SevenNet-0+D3(BJ) (machine-learned potential) gives As2F2O6Zr in P-3m1, trigonal a volume of 15.7 Å³ per atom.